Simulation summary

Q: What does PET-MAD-S 1.6+D3(BJ) (machine-learned potential) give for a sheet of In2SeS (space group P3m1) (4 layers)?
A: The energy of cleavage is 0.31 J/m^2.

As measured, WC (P-6m2) has a mean surface energy of 2.8 J/m².
Task: estimate the PBE result for the (10-10) surface of WC (space group P63/mmc) (7.6 Å film).
Answer: surface energy per unit area 2.49 J/m^2

As measured, SiO2 (phase not stated) has an electron affinity of 0.9 eV.
Q: What does PBEsol give for the (001) face of moganite (SiO2) (13.7 Å slab)?
A: The conduction band minimum below the vacuum level is 4.77 eV.

Task: estimate the PBE result for TiBrCl(100) (space group P4/nmm, #129) (6.9 Å slab).
Answer: average nearest-neighbor distance ⟨dNN⟩ 2.620 Å, z_max − z_min of the slab's atomic positions 5.420 Å and minimum interatomic distance 2.511 Å